DFT results

Compound; System; Method; Remark; Zero-point energy correction to the transition-state energy relative to the free gas and the empty glass [eV]
amorphous SiOCN with 11% H (modelled as Si40O40N18C10H14); reaction Si-C + NH3 → Si-NH2 + H-C of one molecule with one Si-C bond, at one 1.98 Å bond picked for a low transition state and for a low product, with the attacked Si bonded to 2 O, 1 N and 1 C, and the leaving C to 2 H and 2 Si at angles of 97°, 109° and 140° to the bond; r2SCAN+rVV10; "the glass is a bond-switching model; rough, as the saddle's unstable mode wasn't resolved"; 0.09